Calculated properties

We ran MS1 on Sc6MoO12 in R-3 and found that its atomic volume is 11.6 Å³/atom.

We ran r2SCAN on Ca₄Mn₃Zn in Pmm2, orthorhombic and found that its magnetization M is 1.47 μ_B/atom.

We ran MACE-MPA-0 (machine-learned potential) on La₆AsP₄Bi in C2/m, monoclinic and found that its ΔHf is -1.47 eV per atom.

We ran r2SCAN on Ag₁₂CuIn₃ in P4/mmm, tetragonal (uniaxial strain ε = +2.4% along [110]) and found that its DOS near EF (about ±0.4 eV) is 0.278 states/eV per atom and its axial stress under uniaxial loading (tensile positive) is 1.587 GPa.

We ran r2SCAN on PtPd₃Fe₄ in I4/mmm, tetragonal and found that its DOS near EF (about ±0.2 eV) is 0.590 states/eV per atom, its spin polarisation of the electronic states near the Fermi level is -49.40 % and its highest spin moment of any atom is 3.149 Bohr magnetons.

When SrHOBr in P6₃mc, hexagonal is calculated with MACE-MPA-0 (machine-learned potential) (remark: without LO-TO splitting), the maximum zone-center phonon frequency (no LO-TO splitting) is 3600 cm-1.

When CsCoS₂ in Immm, orthorhombic (ε_biax = -2.25% in the (100) plane, all other strains zero) is calculated with PET-OMat-S (machine-learned potential) (remark: doubtful: it relaxed to a cell whose proportions differ from the given one's by over 8%), the E_strained − E_unstrained is 4.136 meV/atom and the mean in-plane stress (negative in compression) is -1.017 GPa.

When C₄H₉NO₂Se in P1̄, triclinic (uniaxial strain ε = -0.5% along [010]) is calculated with rVV10, the atomic volume is 9.0 Å³/atom.

We ran rev-vdW-DF2 on In₃Se₂S in P3m1, trigonal and found that its c33 is 32.62 GPa, its c44 is 10.08 GPa and its νH is 0.268.

We ran PBEsol on ordered Ga₀.₄Al₀.₃In₀.₃P₀.₄Sb₀.₆ in Cm, monoclinic (under an applied pressure of 1.5 GPa) and found that its atomic volume is 26.1 Å³/atom.

When PtFe15 in Pm-3m (+1% uniaxial strain along [001]) is calculated with TM, the magnetization M is 2.29 μ_B/atom.

When NbSnPtTe6 in R3 (+2% biaxial strain in the (0001) plane, other dimensions held) is calculated with v2-sregTM, the DOS near EF (about ±0.2 eV) is 0.458 states/eV per atom.

We ran HSE06 on CaMgGa₂Al in I4̄m2, tetragonal (remark: doubtful: it includes the strain energy of another functional's geometry) and found that its ΔHf is -0.38 eV per atom.

We ran PBEsol on SnTiSe₄ in P4̄2c, tetragonal and found that its atomic volume is 28.2 Å³/atom.

When ZrPt₂Se₆ in C2/m, monoclinic is calculated with r2SCAN+rVV10, the atomic volume is 23.0 Å³/atom.

When C₂₈H₂₀N₂O₄ in C2/c, monoclinic is calculated with r2SCAN+D3(BJ) (remark: without LO-TO splitting), the maximum zone-center phonon frequency (no LO-TO splitting) is 3265 cm-1.

We ran PBEsol on Ag₈In₃Bi in R3m, rhombohedral (remark: doubtful: the k-mesh, or the interpolation on it, may be too coarse) and found that its DOS near EF (about ±0.4 eV) is 0.286 states/eV per atom.

We ran EAM (force field) on ordered Mo₀.₅W₀.₅Pt₂ in C2/m, monoclinic and found that its modulus of rigidity (Hill average) is 22.40 GPa, its Young's modulus (Voigt–Reuss–Hill average) is 64.82 GPa, its νH is 0.447, its polycrystalline longitudinal elastic wave velocity vl is 3.530 km/s, its polycrystalline shear wave velocity is 1.097 km/s and its elastic Debye temperature θD is 148.4 K.

When ordered AlP₀.₅As₀.₂₅Sb₀.₂₅ in P3m1, trigonal is calculated with PBEsol (remark: doubtful), the electron band mass is 0.36 mₑ.

We ran SevenNet-0 (machine-learned potential) on ZrFeRu₄ in F4̄3m, cubic and found that its B0 is 223 GPa.

When AgZnGaS3 in Cm (-1% biaxial strain in the (001) plane) is calculated with HSE06, the theoretical band gap Eg is 1.95 eV.

We ran MACE-MPA-0 (machine-learned potential) on EuAu3Ga in I4mm (remark: doubtful: it relaxed to a cell whose proportions differ from the given one's by over 8%) and found that its min. optical phonon freq. at Γ (imag. as negative) is 22.12 cm-1.

We ran r2SCAN+D3(BJ) on ordered Ga₀.₈₇₅Al₀.₁₂₅Te₀.₃₇₅Se₀.₆₂₅ in P3m1, trigonal (+1.5% biaxial strain parallel to (0001)) and found that its hole eff. mass (directional harmonic avg.) is 0.276 mₑ, its E_strained − E_unstrained is 3.847 meV/atom and its mean in-plane stress (negative in compression) is 1.578 GPa.

When GePtO4 in I41md is calculated with SCAN, the electron band mass is 0.46 mₑ.